First-principles data

| crystal | space group | method | remark | energy of mixing from ScNbO4 and YNbO4 in the P2/c structure [meV/atom] |
|---|---|---|---|---|
| Nb$_{2}$ScYO$_{8}$ | #3 | SevenNet-l3i5+D3(BJ) (machine-learned potential) | doubtful: the cell and its end members may not have kept one structure | 23.78 |